Cs3As2 (C2/c) | r2SCAN+rVV10 | number of electrons in occupied 5p states per Cs atom: 5.9 | centroid of the occupied Cs 5p PDOS (EF = 0): -10.00 eV | number of electrons in occupied 4s states per As atom: 1.7 | centroid of the occupied As 4s PDOS (EF = 0): -10.01 eV | number of electrons in occupied 4p states per As atom: 4.2 | centroid of the occupied As 4p PDOS (EF = 0): -1.82 eV
RbAgZrSeS2 (P21/m) | HSE06 | calculated bandgap: 1.1 eV
CaCdCoF6 (P-31c) | r2SCAN+U shifted to the HSE06 gap | ordinary index no at 589 nm (E ⊥ c): 1.54 | real part of the refractive index for E ∥ c at 589 nm: 1.50
CaYF5 (C2/c) | r2SCAN | number of electrons in occupied 4d states per Y atom: 1.0 | band center ε_4d − E_VBM of occupied Y states: -2.33 eV | number of electrons in occupied 2p states per F atom: 5.7 | band center ε_2p − E_VBM of occupied F states: -1.44 eV
Ga2SnBi2 (I4/mmm) | r2SCAN+rVV10 | DOS at EF: 0.44 per eV per atom
TiNi3 (P63/mmc) | r2SCAN | imaginary part of the interband dielectric function at 3 eV: 25 | imaginary part of the interband dielectric function at 5 eV: 8.7
SrAu4Ge2 (C2/m) | r2SCAN | mean net atomic charge of Sr from Bader analysis: 1.48 e | mean net atomic charge of Au from Bader analysis: -0.48 e | mean net atomic charge of Ge from Bader analysis: 0.21 e
IrB3 (P63/mmc) | r2SCAN | E_form: 0.0 eV atom⁻¹